Calculated properties

* chromium antimonate (space group Cmmm): r2SCAN+SOC net magnetic moment 0.50 μB/atom
* CuCo₄Ta (space group F4̄3m), +4.5% biaxial strain in the (001) plane: DFT (LDA) net magnetic moment 0.52 μB/atom
* In₅RuU (space group P4/mmm): PBEsol+SOC (remark: not the ground state) net magnetic moment 0.27 μB/atom
* In₃Mn₂ (space group P4/m), on the lattice of Ti2In3: HISS net magnetic moment 1.71 μB/atom
* Li2MnCl4 (space group I-42m), spins parallel: hybrid DFT (HSE06) net magnetic moment 0.71 μB/atom
* RhIrMnV (space group Pmmm): DFT (PBEsol) (remark: doubtful) net magnetic moment 0.41 μB/atom
* μ-Fe₇Nb₆: MS1 net magnetic moment 0.71 μB/atom
* PtCrF₆ (space group P1̄), spins ferromagnetic: SOGGA net magnetic moment 0.25 μB/atom
* Sn₃CuO₄ (space group I4mm): rVV10 (remark: not the ground state) net magnetic moment 0.08 μB/atom
* Fe2Rh5Ni (space group I4/mmm): DFT (PBEsol) net magnetic moment 0.00 μB/atom
* L21 Co₂MnSi, +2.4% biaxial strain in the (001) plane, other dimensions held: DFT (LDA) net magnetic moment 1.25 μB/atom; vs experimental value: unstrained Co2MnSi (full-Heusler, Fm-3m): saturation moment per atom = 1.27 μB (bulk)
* molybdenum tetrabromide (space group C2/m), -0.8% uniaxial strain along [001]: DFT (LDA) net magnetic moment 0.00 μB/atom
* Pd₉CoMn₂ (space group P4/mmm): EV93 net magnetic moment 1.02 μB/atom
* AgErTe₂ (space group P4̄2₁m), at 1 GPa: DFT (r2SCAN) net magnetic moment 0.75 μB/atom
* CoRh₇ (space group Fm3̄m): HISS (remark: not the ground state) net magnetic moment 0.43 μB/atom
* L12 GaFe₃, +1.5% uniaxial strain along [111]: hybrid DFT (HSE06) net magnetic moment 1.98 μB/atom
* Ti2Cu3 (space group P4/nmm), +1.12% shear strain between [100] and [001]: DFT (PBEsol) net magnetic moment 0.06 μB/atom
* CuAg₂BaF₈ (space group I4̄), at 5 GPa: DFT (PBEsol) net magnetic moment 0.07 μB/atom
* nickel germanate (space group Fd3̄m), +3% uniaxial strain along [110], other dimensions held: DFT (PBEsol) net magnetic moment 0.57 μB/atom
* Mn₄Sc₂SiGeC₂ (space group Amm2), +4.5% shear strain between [100] and [001]: DFT (PBEsol) net magnetic moment 0.44 μB/atom
* Zn₂SbMn₃O₈ (space group R3̄m): optPBE-vdW (remark: not the ground state) net magnetic moment 0.99 μB/atom
* RuTl₂Cl₂Br₄ (space group C2/m): hybrid DFT (HSE06) net magnetic moment 0.22 μB/atom
* Al₂Rh₄FeHg (space group P4/mmm): r2SCAN+SOC net magnetic moment 0.57 μB/atom
* L10 FeNi (space group P4/mmm): vdW-DF2 net magnetic moment 1.70 μB/atom; vs experimental value: Fe0.5Ni0.5 (alloy, Fm-3m): saturation moment per atom = 1.56 μB (single crystal, 300 K, disordered, volume magnetization)